| compound | space group | case | functional | strain energy E_s [meV/atom] | σ (uniaxial, tension positive) [GPa] |
|---|---|---|---|---|---|
| LiMnRhO4 | Imma | +2% uniaxial strain along [100] | PET-OMat-S (machine-learned potential) | 2.175 | 3.166 |